AM05 gives the In_Cd defect in perovskite CdCsF3 (1 of 8 replaced) a calculated widest gap near the Fermi level of 2.966 eV and a calculated gap between filled and empty levels of 0.000 eV.
HSEsol gives Al3Tl3Se5Te in No. 8 a calculated widest gap near the Fermi level of 1.151 eV and a calculated gap between filled and empty levels of 1.151 eV.
HSEsol gives Ga3InS4 in No. 156 a calculated widest gap near the Fermi level of 2.049 eV and a calculated gap between filled and empty levels of 2.049 eV.
HSE06 gives ZnCd2SSe2 in No. 8 a calculated widest gap near the Fermi level of 1.819 eV and a calculated gap between filled and empty levels of 1.819 eV.
r²SCANh predicts that the Sb_S defect in PbBaS2 in No. 166 (1 of 14 replaced) has a calculated widest gap near the Fermi level of 1.400 eV, a calculated gap between filled and empty levels of 0.690 eV, a net spin moment of the cell of 1 μB and a largest spin moment on one atom of 0.243 μB.
Experimentally, undoped BiOI (P4/nmm) has a band gap of 1.89 eV. LDA predicts that Cd substituting for Bi in tetragonal BiOI in P4/nmm (1 in 8) has a calculated widest gap near the Fermi level of 1.649 eV and a calculated gap between filled and empty levels of 0.000 eV.
LDA gives ScAlN2 in P4/mmm a calculated widest gap near the Fermi level of 0.558 eV and a calculated gap between filled and empty levels of 0.558 eV.
MS2 predicts that a free-standing 2D crystal of SnZrS4 has a calculated widest gap near the Fermi level of 0.693 eV and a calculated gap between filled and empty levels of 0.693 eV.
PBEsol predicts that the Cd_Zn× defect in ZnCdTe2 in No. 156 (cell size N_atoms = 36) has a calculated widest gap near the Fermi level of 0.779 eV and a calculated gap between filled and empty levels of 0.779 eV.
r²SCAN gives the Se_F defect (next to 2 Cs and 4 Rb) in RbCs2F3 in No. 69 (biaxial ε∥ = -1.2% in (110) ({100} in cubic indices), 1/15 substitution) a calculated widest gap near the Fermi level of 3.488 eV and a calculated gap between filled and empty levels of 0.942 eV.
PBE0@PBE gives WMo3Se5Te3 in P3m1 a calculated widest gap near the Fermi level of 1.607 eV and a calculated gap between filled and empty levels of 1.607 eV.
HSE03 gives Cr3LiO8 in No. 58 (remark: not the ground state) a calculated widest gap near the Fermi level of 2.555 eV, a calculated gap between filled and empty levels of 2.555 eV and a largest spin moment on one atom of 2.392 μB.